* HgAuNi6 (space group P-6m2), +2.25% equibiaxial strain in (11-20): PBEsol N(E) within ~0.2 eV of E_F 1.427 states/eV per atom, electron spin polarization in an energy window around E_F -66.76 %, maximum local spin moment 0.443 Bohr magnetons, elastic strain energy 10.32 meV atom⁻¹, mean in-plane stress σ_∥ (positive = tensile) 6.169 GPa